Calculations on Mg₄MnRh₆P₆ (Im3̄m) with r2SCAN yield a ρ of 6.31 g/cm^3, a cohesive energy of 4.50 eV atom⁻¹ and a density of states at the Fermi level of 0.317 per eV per atom.
Calculations on D019 Fe₃Ga with r2SCAN yield a ρ of 8.07 g/cm^3, an energy above the lowest-energy combination of other phases of 38 meV/atom, a cohesive energy of 4.30 eV atom⁻¹ and a density of states at the Fermi level of 0.49 per eV per atom.
With r²SCAN+rVV10, we obtain for BaBeO₂ (Cmce) a ρ of 5.76 g/cm^3, an energy above the lowest-energy combination of other phases of -20 meV/atom and a cohesive energy of 5.94 eV atom⁻¹.
With r²SCAN+rVV10, we obtain for MnPd₁₅Se₃₁I (P1) a ρ of 6.66 g/cm^3, an energy above the lowest-energy combination of other phases of 46 meV/atom, a cohesive energy of 3.54 eV atom⁻¹ and a density of states at the Fermi level of 0.12 per eV per atom.